Simulation summary

Crystal; Symmetry; Case; Method; Work function [eV]
Pa; I4/mmm; (001) surface; r2SCAN meta-GGA; 3.21